DFT results

Q: What does r2SCAN give for CaYIn4O8 (space group R3m, no. 160)?
A: The electrons per atom (filled shells, O 2p) is 5.0 and the band centre from the Fermi level (filled shells, O 2p) is -5.02 eV.

Q: What does r2SCAN+rVV10 give for KLaMgBr6 (space group P-31c)?
A: The energy above hull is 68 meV/atom, the cohesive energy is 3.74 eV/atom and the density is 3.62 g/cm³.